Computed values

compound  space group  case  method  remark  result
1T-HfS$_2$  -  Lu dopant on a Hf site, biaxial ε$_∥$ = +3% on (0001), doping level 1/9  PBE+D3(BJ)  doubtful  total magnetic moment per cell 0.456 μB; highest spin moment of any atom 0.021 μB
ordered Sn$_{0.5}$Ge$_{0.5}$  P3m1  -  RPBE  -  density of states within about 0.4 eV of the Fermi energy 0.149 states/eV per atom